Calculated properties

PET-MAD-S 1.6 (machine-learned potential) predicts that Ga3Ir4Zn (P4/mmm) has a shear modulus (VRH average) of 100.6 GPa, a Young's modulus (Voigt–Reuss–Hill average) of 261.1 GPa, a C11 of 352.5 GPa, a C12 of 152.5 GPa, a C13 of 145.3 GPa and a C33 of 351.1 GPa.

PET-OMAD-S (machine-learned potential) predicts that GaSrZn3 (I4mm) has a shear modulus (VRH average) of 29.80 GPa, a Young's modulus (Voigt–Reuss–Hill average) of 75.64 GPa, a C11 of 106.2 GPa, a C12 of 13.23 GPa, a C13 of 41.40 GPa and a C33 of 87.00 GPa.

Hartree-Fock gives CsHF2 (P63/mmc) a shear modulus (VRH average) of 2.54 GPa, a Young's modulus (Voigt–Reuss–Hill average) of 7.18 GPa, a C11 of 19.01 GPa, a C12 of 10.27 GPa and a C13 of 10.38 GPa.

MACE-MPA-0 (machine-learned potential) predicts that SnGe3Si6 (Imm2) has a shear modulus (VRH average) of 34.10 GPa, a Young's modulus (Voigt–Reuss–Hill average) of 88.29 GPa, a polycrystalline Poisson's ratio ν (Hill average) of 0.295, a calculated Vickers hardness (empirical relation) of 5.149 GPa, an isotropic aggregate VP of 5.601 km/s and a transverse wave speed cT in a polycrystalline solid of 3.022 km/s.

MACE-MPA-0 (machine-learned potential) predicts that La2NiAl4Si2 (I4/mmm) has a shear modulus (VRH average) of 45.89 GPa, a Young's modulus (Voigt–Reuss–Hill average) of 114.7 GPa, a C11 of 139.8 GPa, a C12 of 46.72 GPa, a C13 of 40.70 GPa and a C33 of 151.6 GPa.

PET-OMAD-S (machine-learned potential) gives SeSiTi (P4/nmm) a shear modulus (VRH average) of 78.76 GPa, a Young's modulus (Voigt–Reuss–Hill average) of 193.1 GPa, a C11 of 219.5 GPa, a C12 of 94.47 GPa, a C13 of 74.51 GPa and a C33 of 153.6 GPa.

PBEsol gives As2B3GaNP (Cm) a shear modulus (VRH average) of 109.1 GPa, a Young's modulus (Voigt–Reuss–Hill average) of 263.5 GPa, a median ħω of optical transitions of 4.859 eV, a polycrystalline Poisson's ratio ν (Hill average) of 0.208 and a calculated Vickers hardness (empirical relation) of 16.47 GPa.

PET-OMat-S (machine-learned potential) predicts that B2BaPt2 (I4/mmm) has a shear modulus (VRH average) of 53.88 GPa, a Young's modulus (Voigt–Reuss–Hill average) of 137.3 GPa, a C11 of 217.1 GPa, a C12 of 99.27 GPa, a C13 of 25.48 GPa and a C33 of 193.6 GPa.

PET-OMat-S (machine-learned potential) predicts that NSn2Zn (P6_3/mmc) (at the lattice parameters of Ti2ZnN) has a shear modulus (VRH average) of 52.69 GPa, a Young's modulus (Voigt–Reuss–Hill average) of 148.5 GPa, a C11 of 325.9 GPa, a C12 of 243.1 GPa, a C13 of 245.8 GPa and a C33 of 335.3 GPa.

PBEsol gives Ir7In (Fm-3m) a shear modulus (VRH average) of 180.6 GPa, a Young's modulus (Voigt–Reuss–Hill average) of 459.2 GPa, a C11 of 516.6 GPa, a C12 of 243.8 GPa, a C44 of 217.9 GPa and a polycrystalline Poisson's ratio ν (Hill average) of 0.271.

MACE-MPA-0 (machine-learned potential) predicts that Ni9PdSn2 (P4/mmm) has a shear modulus (VRH average) of 78.53 GPa, a Young's modulus (Voigt–Reuss–Hill average) of 204.6 GPa, a C11 of 251.2 GPa, a C12 of 136.6 GPa, a C13 of 138.8 GPa and a C33 of 227.9 GPa.

MACE-MPA-0 (machine-learned potential) predicts that GaO3Si (P-31m) has a shear modulus (VRH average) of 65.82 GPa, a Young's modulus (Voigt–Reuss–Hill average) of 170.6 GPa, a C11 of 324.3 GPa, a C12 of 105.1 GPa, a C13 of 59.62 GPa and a C33 of 203.8 GPa.

GFN1-xTB (tight binding) gives PtRu9 (P-6m2) a shear modulus (VRH average) of 75.06 GPa, a Young's modulus (Voigt–Reuss–Hill average) of 198.8 GPa, a C11 of 383.5 GPa, a C12 of 114.6 GPa, a C13 of 106.0 GPa and a C33 of 290.0 GPa.

rev-vdW-DF2 gives Al2NP (R3m) a shear modulus (VRH average) of 58.37 GPa, a Young's modulus (Voigt–Reuss–Hill average) of 149.1 GPa, a C11 of 188.4 GPa, a C12 of 62.40 GPa, a C13 of 60.95 GPa and a C33 of 271.3 GPa.

BEEF-vdW gives InAlPSb (P3m1) a shear modulus (VRH average) of 27.64 GPa, a Young's modulus (Voigt–Reuss–Hill average) of 70.23 GPa, a C11 of 91.16 GPa, a C12 of 35.10 GPa, a C13 of 23.69 GPa and a C33 of 112.0 GPa.

PET-OMat-S (machine-learned potential) gives NTiV2 (P4/nmm) (at the lattice parameters of ZrV2N) a shear modulus (VRH average) of 57.72 GPa, a Young's modulus (Voigt–Reuss–Hill average) of 151.6 GPa, a C11 of 216.8 GPa, a C12 of 65.12 GPa, a C13 of 103.2 GPa and a C33 of 254.9 GPa.

SevenNet-0 (machine-learned potential) gives Ta2VPd12 (I4/m) a shear modulus (VRH average) of 34.73 GPa, a Young's modulus (Voigt–Reuss–Hill average) of 97.91 GPa, a C11 of 212.6 GPa, a C12 of 154.6 GPa, a C13 of 173.8 GPa and a C33 of 196.7 GPa.

PET-OMat-S (machine-learned potential) predicts that AuRh2 (P-3m1) has a shear modulus (VRH average) of 71.00 GPa, a Young's modulus (Voigt–Reuss–Hill average) of 189.4 GPa, a C11 of 312.6 GPa, a C12 of 145.3 GPa, a C13 of 129.8 GPa and a C33 of 278.7 GPa.

rev-vdW-DF2 gives CrO2 (R3m) (on the lattice of MoO2) (remark: doubtful: the result may have an error that comes from the set-up or the analysis) a shear modulus (VRH average) of 40.72 GPa, a Young's modulus (Voigt–Reuss–Hill average) of 89.39 GPa, a C11 of 235.0 GPa, a C12 of 57.23 GPa, a C13 of -12.35 GPa and a C44 of 20.34 GPa.

PET-OMat-S (machine-learned potential) predicts that Al6CoNi3Pt2 (Amm2) has a shear modulus (VRH average) of 50.44 GPa, a Young's modulus (Voigt–Reuss–Hill average) of 137.6 GPa, a polycrystalline Poisson's ratio ν (Hill average) of 0.364, an isotropic aggregate VP of 5.271 km/s, a transverse wave speed cT in a polycrystalline solid of 2.441 km/s and a θD^el of 349.3 K.

r2SCAN gives Cd2HgTe3 (P3m1) a shear modulus (VRH average) of 13.98 GPa, a Young's modulus (Voigt–Reuss–Hill average) of 37.60 GPa, a C11 of 63.41 GPa, a C12 of 31.31 GPa and a C13 of 26.97 GPa.

SevenNet-l3i5 (machine-learned potential) predicts that Ca2ZrBiO6 (P21/c) has a shear modulus (VRH average) of 58.76 GPa, a Young's modulus (Voigt–Reuss–Hill average) of 153.2 GPa, a polycrystalline Poisson's ratio ν (Hill average) of 0.303, an isotropic aggregate VP of 6.086 km/s, a transverse wave speed cT in a polycrystalline solid of 3.233 km/s and a θD^el of 445.5 K.

SevenNet-0 (machine-learned potential) gives ordered BaS0.2Se0.8 (Immm) a shear modulus (VRH average) of 20.40 GPa, a Young's modulus (Voigt–Reuss–Hill average) of 52.14 GPa, a polycrystalline Poisson's ratio ν (Hill average) of 0.278, an isotropic aggregate VP of 3.743 km/s, a transverse wave speed cT in a polycrystalline solid of 2.076 km/s and a θD^el of 207.9 K.

PET-OMat-S (machine-learned potential) predicts that BCo6Ge2 (P-62m) has a shear modulus (VRH average) of 81.64 GPa, a Young's modulus (Voigt–Reuss–Hill average) of 214.1 GPa, a C11 of 286.8 GPa, a C12 of 151.1 GPa, a C13 of 145.1 GPa and a C33 of 250.1 GPa.